Computed values

1. ordered Mg0.5Cd0.5S0.5Se0.5 (010) (space group Cm, No. 8), 4.2 Å film: DFT (PBEsol) specific surface energy 0.38 J m-2
2. HfNbTe4 (space group P-3m1, No. 164), Hf_{Nb}^0, 24-atom cell: HSE06+D3(BJ) density of states within about 0.4 eV of the Fermi energy 0.366 states/eV per atom
3. ordered MoS1.5Se0.5 (space group P-6m2, No. 187), Te_{S} (site 3 of 3), 1 in 18: r²SCAN+D3(BJ) a-axis length 3.213 angstrom, c lattice constant 25.32 angstrom, ⟨d_NN⟩ (dopant site, 3-fold coordination) 2.700 angstrom, ΔV/V (per-atom volumes) 2.021 %
4. lanthanum(III) selenide (La2Se3) (space group P21/m, No. 11), (010)-oriented surface, 10.6 Å film: DFT (LDA) ionisation energy 5.65 eV
5. BiS2SbSc4 (space group C2/c, No. 15): PET-OMAD-S (machine-learned potential) ΔE_f -1.35 eV/atom
6. Ti5Ir6Zn (space group Immm), (001) surface, 18.5 Å film: optPBE-vdW (remark: doubtful: it includes the strain energy of another functional's geometry) specific surface energy 2.41 J m-2
7. Al8CuPt3Ti4 (space group I4/mmm, No. 139): MACE-MPA-0 (machine-learned potential) ΔE_f -0.62 eV/atom
8. La2N3Ru (space group Immm, No. 71): HISS density of states within about 0.4 eV of the Fermi energy 0.243 states/eV per atom
9. CaSe2Y (space group P4/mmm, No. 123), S_{Se} (next to 4 Ca and 2 Y), 25% S: DFT (r2SCAN) a-axis length 4.084 angstrom, c lattice constant 5.755 angstrom, ⟨d_NN⟩ (dopant site, 6-fold coordination) 2.862 angstrom, ΔV/V (per-atom volumes) -2.715 %
10. Al7SiSr2 (space group P-4m2, No. 115), Sr_{i}^0, 40-atom cell: r²SCAN+D4 density of states within about 0.4 eV of the Fermi energy 0.306 states/eV per atom
11. Co3BSn (space group Pm-3m): DFT (PBEsol) cell volume per atom 11.1 Å³ per atom
12. copper(I) nitrate (CuNO3) (space group R-3c, No. 167), Si_{N}, 1 in 8: DFT (r2SCAN) substitutional energy -6.63 eV
13. NiSi4Ti2Zr (space group Pm, No. 6), Va_{Ni}^0, 32-atom cell: HISS+SOC density of states within about 0.4 eV of the Fermi energy 0.346 states/eV per atom
14. AsMo2S2 (space group P21/m, No. 11): DFT (PBEsol) density of states within about 0.2 eV of the Fermi energy 0.353 states/eV per atom
15. AuCuInSn3 (space group P3m1), Bi substituting for Sn (site 4 of 6), 1 in 18: optPBE-vdW (remark: doubtful: it includes the strain energy of another functional's geometry) substitutional energy 0.17 eV
16. Al7AsP6 (space group Imm2, No. 44), Va_{P}^0 (site 1 of 3), 28-atom cell: DFT (PBEsol) mean outward relaxation of the nearest neighbours around the defect -0.246 angstrom, largest host-atom relaxation distance 0.519 angstrom